Calculated properties

r2SCAN gives an O atom (bonded to 4 Zn at 1.96 to 2.04 Å) (the lower in coupling of 2 such) in amorphous In-Zn oxide (In:Zn = 1:5) (defect-free, quenched sample 5) (remark: such values missed their lab check; a learned potential made the glass; the sign means little, as η is near 1) a quadrupole coupling C_Q of ¹⁷O of -2.57 MHz and a field-gradient asymmetry η of 0.97.
LAK on r²SCAN geometries predicts that an O atom (bonded to 2 In and 1 Ga; to 3 In and 1 Ga without the defect; 2.88 Å from the defect) at an O vacancy holding one H (charge -1; as H on metal; the missing O was bonded to 1 In and 2 Ga; nearest metals Ga at 1.7 Å, In at 2.0 Å, Ga at 3.0 Å, Ga at 3.5 Å and Ga at 3.5 Å) in non-crystalline In-Ga oxide of metal composition In:Ga = 1:1 (remark: such values missed their lab check; a learned potential made the glass; it may ionize in a larger cell; metals trap two of the electrons, and in HSE06 such forms are almost never as stable as charge +1; includes a lasting rearrangement of the glass) has a quadrupole coupling C_Q of ¹⁷O of 2.47 MHz.